{"formula": "aqueous Si–Cl bond cleavage in SiH3-Cl by H2O with the assistance of HF", "case": "1 M etchant, 3 more waters treated explicitly, associative channel", "xc": "LC-ωPBE-D3(BJ)/SMD//B3LYP-D4", "remark": "this method missed its lab check; the change with temperature is unreliable", "base-10 logarithm of the per-bond Eyring rate in s⁻¹ at 80 °C and an etchant concentration of 1 mol L⁻¹": 6.7}
{"formula": "aqueous-phase reaction of HF and H3O⁺ with the Si cluster model Si(SiH3)(OH)2-SiH3 that breaks the Si–Si bond", "case": "microsolvated by 3 additional H2O, c(preassociated etchant) = 1 mol/L, associative path", "xc": "PBE0-D3(BJ)/SMD//B3LYP-D4", "remark": "this method missed its lab check; the change with temperature is unreliable", "log10 of the reaction rate per bond in 1/s from the Eyring equation at 80 °C with the preassociated etchant complex at 1 M": -2.8}